DFT results

| crystal | system | method | remark | result |
|---|---|---|---|---|
| amorphous WSi₂ with one W atom replaced by Bi | mean across local environments, one per site | PBEsol on r2SCAN geometries | not checked against measurements; a learned potential made the glass; some hops don't start from their lowest state; some hops differ from the host atom's; sites were chosen for an easy hop of the host's atom | solute–vacancy binding energy for an adjacent W vacancy (positive = attraction) 1.00 eV |
| Sb on W's site in amorphous W36Si14N50 | mean over sites | RPBE on r2SCAN geometries | not checked against measurements; a learned potential made the glass; only 1 site gave a value; sites were chosen for an easy hop of the host's atom | solute–vacancy binding energy for an adjacent W vacancy (positive = attraction) 0.57 eV; activation energy offset from tungsten self-diffusion by vacancy hopping (migration energy difference minus vacancy binding energy) -0.42 eV |
| amorphous W₃₆Si₁₄N₅₀ with one W atom replaced by Bi | mean across local environments, one per site | RPBE on r2SCAN geometries | not checked against measurements; a learned potential made the glass; only 1 site gave a value; sites were chosen for an easy hop of the host's atom | solute–vacancy binding energy for an adjacent W vacancy (positive = attraction) 0.60 eV; activation energy offset from tungsten self-diffusion by vacancy hopping (migration energy difference minus vacancy binding energy) -0.44 eV |
| Ge on W's site in amorphous W2C | mean over sites | PBEsol on r2SCAN geometries | not checked against measurements; a learned potential made the glass; some hops differ from the host atom's; only 2 sites gave a value; sites were chosen for an easy hop of the host's atom | solute–vacancy binding energy for an adjacent W vacancy (positive = attraction) -0.52 eV; activation energy offset from tungsten self-diffusion by vacancy hopping (migration energy difference minus vacancy binding energy) -0.05 eV |
| Zr on W's site in amorphous W64B20N16 | mean over sites | PBEsol on r2SCAN geometries | not checked against measurements; a learned potential made the glass; some hops differ from the host atom's; sites were chosen for an easy hop of the host's atom | solute–vacancy binding energy for an adjacent W vacancy (positive = attraction) 0.71 eV |
| amorphous WSi₂ with one W atom replaced by Re | mean across local environments, one per site | RPBE on r2SCAN geometries | not checked against measurements; a learned potential made the glass; sites were chosen for an easy hop of the host's atom | solute–vacancy binding energy for an adjacent W vacancy (positive = attraction) 0.17 eV; activation barrier for a jump into an adjacent vacant W site 2.28 eV; activation energy offset from tungsten self-diffusion by vacancy hopping (migration energy difference minus vacancy binding energy) -0.13 eV |